First-principles data

According to HSE06, an O vacancy with added S near the interface of amorphous HfO2 on amorphous InGa3Zn2O8 (0.2 Å into the amorphous HfO2 from interface 1) (remark: one site in one model; shallow levels aren't counted; the passivant doesn't stay bonded at the defect; the defect moves or rebonds away from this site; includes a wider rearrangement of the stack; a more oxidized form may be more stable) has an equilibrium trap charge state with EF at Ev of a-InGa3Zn2O8 of 6 e.